Computed values

A surface Si atom (bonded to 2 F and 2 Si; 1.5 Å below the adsorbate-free surface's top heavy atom) beside intact adsorbed MoO2Cl2 on Si(100)-(2×1), with one F on each dimer atom (coverage 0.85 per nm²) was studied in PBEsol ΔSCF on r²SCAN+rVV10 geometries (remark: its lab check passed, but had no case like this; a bond of the surface opens), where its Si 2p3/2 BE (vs. E_vac of the adsorbate-free surface, one-point calibration to experiment) equals 107.62 eV and its Si 2p3/2 CLS relative to the substrate component equals 1.98 eV. Within r²SCAN ΔSCF on r²SCAN+rVV10 geometries, a surface Si atom (bonded to O and 2 C, and to O of the adsorbate; 1.2 Å below the adsorbate-free surface's top heavy atom) beside reacted O3 (turned into CH3O3 (with CH3 from the slab, on Si)) on silylated SiO2 (α-cristobalite, (101) face) with 2.4 –OSi(CH₃)₃ and 2.4 residual OH per nm² (surface coverage 0.61 nm⁻²) (remark: its lab check passed, but had no case like this; one of several forms of this termination; other products may be lower) is found to have a Si 2p3/2 BE (vs. E_vac of the adsorbate-free surface, one-point calibration to experiment) of 106.51 eV, a Si 2p3/2 CLS relative to the substrate component of -1.34 eV, a Si 2p3/2 core-level shift excluding final-state screening, relative to the same line of the substrate of -1.14 eV and a Si 2p3/2 core-level shift from the substrate line (final-state part only) of -0.20 eV.